Q: What does HSE06 give for Ti incorporated on the Hf sublattice paired with the H interstitial in monoclinic hafnium(IV) oxide (P21/c, monoclinic) (minimum-energy configuration at every charge state) (remark: the supercell may bias an open shell's anisotropy; not checked against measurements)?
A: The transition level above the valence band top at a hydrostatic volume change of -1.5% (+1/0) is 3.346 eV, the transition level above the valence band top at a hydrostatic volume change of +1.5% (+1/0) is 3.305 eV, the transition level above the valence band top at -2% biaxial strain in the (001) plane (+1/0) is 3.574 eV, the transition level above the valence band top at +2% biaxial strain in the (001) plane (+1/0) is 3.181 eV, the transition level above the valence band top at -1% strain under uniaxial stress along [100] (+1/0) is 3.376 eV and the transition level above the valence band top at +1% strain under uniaxial stress along [100] (+1/0) is 3.263 eV.

Q: What does HSE06 give for a Si vacancy in 4H-carborundum (P63mc, hexagonal) (minimum-energy configuration at every charge state) (remark: the spin is unsure; not checked against measurements)?
A: The transition level above the valence band top at a hydrostatic volume change of -1.5% (0/-1) is 1.255 eV, the transition level above the valence band top at a hydrostatic volume change of +1.5% (0/-1) is 1.307 eV, the transition level above the valence band top at -2% biaxial strain in the (001) plane (0/-1) is 1.152 eV, the transition level above the valence band top at +2% biaxial strain in the (001) plane (0/-1) is 1.250 eV, the transition level above the valence band top at -1% strain under uniaxial stress along [100] in the most favourable orientation (0/-1) is 1.212 eV and the transition level above the valence band top at +1% strain under uniaxial stress along [100] in the most favourable orientation (0/-1) is 1.270 eV.